3-layer stack of GaS in AbbA CaaC AccA stacking, sites lettered from the bottom, anions in capitals; HSE06 on r2SCAN+rVV10 geometries (remark: not checked against measurements); wavefunction weight on layer 2 from the bottom at the conduction band edge E<sub>c</sub> 53 %; wavefunction weight on layer 3 from the bottom at the conduction band edge E<sub>c</sub> 31 %
WS<sub>2</sub>/MoS<sub>2</sub>/MoS<sub>2</sub> heterotrilayer (top to bottom) with stacking order AbA CaC AbA, sites lettered from the bottom, anions in capitals, strained to a common lattice; r2SCAN+rVV10 (remark: not checked against measurements); wavefunction weight on layer 2 from the bottom at the conduction band edge E<sub>c</sub> 100 %; wavefunction weight on layer 3 from the bottom at the conduction band edge E<sub>c</sub> 0.00 %